formula  symmetry  theory  ΔHf [eV per atom]
Ho3ScS6  Ia-3  DFT-r2SCAN  -2.35
AlIn12P13  R3  DFT-HSE06  -0.36